Calculated properties

| Compound | Space group | Method | Result |
|---|---|---|---|
| Al2CuPtY | I4mm | r2SCAN meta-GGA | real part of the dielectric function at 633 nm -9.8; Im(ε) at 633 nm 11 |
| GeMgP2 | P-4m2 | r2SCAN meta-GGA | valence-band hole effective mass within the ab plane 0.47 m0; effective hole mass along the crystallographic c axis 1.5 m0 |
| Pd4Ag | Immm | r2SCAN meta-GGA | average net Bader charge per Pd atom -0.03 e; average net Bader charge per Ag atom 0.14 e |
| MgGaAs | C2 | r2SCAN shifted to the HSE06 gap | real part of the refractive index for E ∥ b at 589 nm 2.68; RI at 589 nm (vibration direction 7° from a) 3.94; refractive index n for 589 nm light polarised almost normal to the a–b plane 5.18 |